First-principles data

With transition-state theory on r²SCAN+rVV10, we obtain for the etch step (*N)3SiF + HF(g) + H2O(g) → (*N)2SiF2 + *NH + H2O(g) (HF breaking the Si-N back bond, with H2O as the proton's relay) on amorphous Si3N4 with 4.3 NH2 and 4.3 NH per nm² (at the Si that starts bonded to F at 1.61, N at 1.74, N at 1.74 and N at 1.75 Å, whose 1.74 Å bond breaks, 1.16 nm² cell) (remark: this method missed its lab check on barriers; a lower path may exist; its edge-sharing tetrahedra may be unusually reactive; one patch of a glass that a learned potential made; one site of one small amorphous model; the surface is metastable, as it has a lower form) a log10 of the rate constant of crossing the barrier in s⁻¹ (from the adsorbed state, 25 °C) of -20.2, a log10 of the rate constant of crossing the barrier in s⁻¹ (from the adsorbed state, 250 °C) of -6.0 and a log10 of the rate constant of crossing the barrier in s⁻¹ (from the adsorbed state, 600 °C) of 1.5. Calculations on the reaction PH3(g) → PH2* + H* (dissociative adsorption) at the two atoms of one dimer (bare Si and bare Si) on clean Si(001)-2×1, with one Sn atom just under the site (2.36 nm² cell) with transition-state theory on RPBE//r²SCAN+rVV10 (remark: r2SCAN+rVV10 missed its lab check on barriers; the adsorbed state is at another site) yield a log10 of the rate constant of crossing the barrier in s⁻¹ (from the adsorbed state, 400 °C) of 7.8, a log10 of the rate constant of crossing the barrier in s⁻¹ (from the adsorbed state, 600 °C) of 8.9, a log10 of the rate constant of crossing the barrier in s⁻¹ (from the adsorbed state, 800 °C) of 9.5 and a log10 of the rate constant of crossing the barrier in s⁻¹ (from the adsorbed state, 1000 °C) of 10.0.